First-principles data

## (101) surface of α-cristobalite SiO2 with 4.9 chlorine atoms per square nanometer, etch step (*O)3SiCl + Cl2(g) → (*O)2SiCl2 + *OCl (Cl2 breaking the Si-O back bond), 1.63 nm² surface cell
transition-state theory on r2SCAN+rVV10 results
remark: this method missed its lab check on barriers; a lower path may exist
log10 of the rate of crossing the barrier in s⁻¹ (from the gas at 1 Torr, per free site, 25 °C): -44.8
log10 of the rate of crossing the barrier in s⁻¹ (from the gas at 1 Torr, per free site, 250 °C): -24.8
log10 of the rate of crossing the barrier in s⁻¹ (from the gas at 1 Torr, per free site, 600 °C): -14.0
log10 of the rate constant of crossing the barrier in s⁻¹ (from the adsorbed state, 25 °C): -39.1
log10 of the rate constant of crossing the barrier in s⁻¹ (from the adsorbed state, 250 °C): -17.5
log10 of the rate constant of crossing the barrier in s⁻¹ (from the adsorbed state, 600 °C): -6.1